Computed values

PBEsol ΔSCF on r2SCAN+rVV10 geometries predicts that a surface Si atom (bonded to 3 Si, and to O of the adsorbate; 0.4 Å below the adsorbate-free surface's top heavy atom) beside reacted W(CO)6 (split into C5O5W (on Si) and CO (on Si)) on bare Si(100), with buckled dimers (p(2×2)) (coverage 0.85 per nm²) (remark: its lab check passed, but had no case like this; other products may be lower) has a Si 2p3/2 binding energy (referenced to the vacuum level of the adsorbate-free surface, calibrated to one measured line) of 105.23 eV and a Si 2p3/2 chemical shift referenced to the substrate's own Si 2p3/2 line of 0.89 eV.

r2SCAN ΔSCF on r2SCAN+rVV10 geometries predicts that a surface Si atom (bonded to 3 Co and 3 Si, and to N of the adsorbate; 0.1 Å below the adsorbate-free surface's top heavy atom) beside intact adsorbed MeNH2 on bare CoSi2(111), ending in a Si-Co-Si trilayer (coverage 0.91 per nm²) (remark: its lab check passed, but had no case like this) has a Si 2p3/2 binding energy (referenced to the Fermi level, calibrated to one measured line) of 99.50 eV, a Si 2p3/2 chemical shift referenced to the substrate's own Si 2p3/2 line of 0.11 eV, a Si 2p3/2 CLS in the initial-state approximation, relative to the substrate peak of 0.12 eV and a Si 2p3/2 core-level shift from the substrate line (final-state part only) of -0.01 eV.

HSE06 ΔSCF on r2SCAN+rVV10 geometries predicts that a surface Si atom (bonded to Si and 2 Ge, and to O of the adsorbate; level with the adsorbate-free surface's top heavy atom) beside reacted benzaldehyde (turned into C7H7O (with H from the slab, on Si)) on Si0.5Ge0.5(100)-(2×1), with one H on each dimer atom (coverage 0.82 per nm²) (remark: its lab check passed, but had no case like this; one random arrangement of the alloy; other products may be lower) has a Si 2p3/2 binding energy (referenced to the vacuum level of the adsorbate-free surface, calibrated to one measured line) of 104.85 eV and a Si 2p3/2 chemical shift referenced to the substrate's own Si 2p3/2 line of 0.85 eV.

r2SCAN ΔSCF on r2SCAN+rVV10 geometries predicts that a Si atom (in SiH; bonded to H, and to 3 O of the surface) of reacted SiH2I2 (split into SiH (on O), H (on Al) and 2 × I (on Al)) on pristine (0001) facet of α-phase Al₂O₃ (coverage 0.73 per nm²) (remark: its lab check passed, but had no case like this; other products may be lower) has a Si 2p3/2 binding energy (referenced to the vacuum level of the adsorbate-free surface, calibrated to one measured line) of 106.66 eV.